DFT results

We ran harmonic transition-state theory on rev-vdW-DF2 on the reaction CH3C(O)C(CH)CH2* → CH2C(CH)C(CH2)O* + H* on Ru(10-11) (remark: this method missed its lab check on barriers) and found that its log10 of the forward rate constant in s⁻¹ (200 °C) is 8.1, its log10 of the forward rate constant in s⁻¹ (300 °C) is 8.9, its log10 of the forward rate constant in s⁻¹ (400 °C) is 9.5 and its log10 of the backward rate constant in s⁻¹ (300 °C, per site at unit coverages) is 6.3.